Calculated properties

[r²SCAN+U] Tl3UCl7 (#1): energy above hull = 21 meV/atom, density = 5.14 g/cm³